r²SCAN+rVV10 gives AgSbSBr2 (Cmcm) a mean atoms-in-molecules (AIM) charge on Ag of 0.51 e, a mean atoms-in-molecules (AIM) charge on Sb of 1.32 e, a mean atoms-in-molecules (AIM) charge on S of -0.76 e and a mean atoms-in-molecules (AIM) charge on Br of -0.54 e.